Simulation summary

Within hybrid DFT (HSE06), CsTaS3 [P63mc] is found to have a calculated VBM–CBM gap of 1.18 eV. monoclinic lanthanum scandium telluride LaSc3Te6 [P21/m] was studied in DFT (r2SCAN), where its calculated VBM–CBM gap equals 0.26 eV. Within DFT (r2SCAN), hexagonal Ca-Nd-Mg compound CaNd5Mg3 [P63/mcm] (remark: 4f levels left out) is found to have a calculated VBM–CBM gap of 0.00 eV. In the lab, Zn2TiO4 (cubic inverse spinel, Fd-3m) shows an optical gap of 3.56 eV (direct Tauc plot, phase assigned within multiphase powder, diffuse reflectance Tauc plot). orthorhombic Zn2TiO4 (zinc orthotitanate) [Imma] was studied in r2SCANh, where its calculated VBM–CBM gap equals 2.82 eV. Bi3SbTe2 [P-3m1] was studied in hybrid DFT (HSE06), where its calculated VBM–CBM gap equals 0.00 eV. AgMnF4 [P21/c] was studied in hybrid DFT (HSE06), where its calculated VBM–CBM gap equals 3.01 eV. Within G0W0 with spin-orbit coupling, orthorhombic barium lutetium oxide Ba3Lu2O6 [Cmce] is found to have a calculated VBM–CBM gap of 4.07 eV. Sr3Sn2Se7 [P21/c] was studied in hybrid DFT (HSE06), where its calculated VBM–CBM gap equals 2.33 eV. monoclinic Cd2Si2AsP3 [C2] was studied in hybrid DFT (HSE06), where its calculated VBM–CBM gap equals 1.91 eV. triclinic Ga2AlAsSe3 [P1] was studied in DD-RSH-CAM with spin-orbit coupling, where its calculated VBM–CBM gap equals 2.23 eV. When Cu2HgGeS4 (Pmn21) is measured, the band gap is 1.6 eV (high-temperature orthorhombic). wurtzite-stannite Cu2HgGeS4 [Pmn21] was studied in hybrid DFT (HSE06), where its calculated VBM–CBM gap equals 1.19 eV. triclinic In8Ir(PF6)7F6 [P-1] was studied in hybrid DFT (HSE06), where its calculated VBM–CBM gap equals 0.69 eV. antiperovskite Sm3SnN was studied in DFT (r2SCAN) (remark: 4f levels left out), where its calculated VBM–CBM gap equals 0.00 eV. Within DD-r2SCANH with spin-orbit coupling, orthorhombic strontium tin oxide SrSn2O3 [Pnma] is found to have a calculated VBM–CBM gap of 1.85 eV. Within DFT (r2SCAN), monoclinic magnesium cadmium zinc oxide Mg7CdZn56O64 [Cm] is found to have a calculated VBM–CBM gap of 1.47 eV. monoclinic TiSi2O6 [C2/c] was studied in hybrid DFT (HSE06), where its calculated VBM–CBM gap equals 5.23 eV.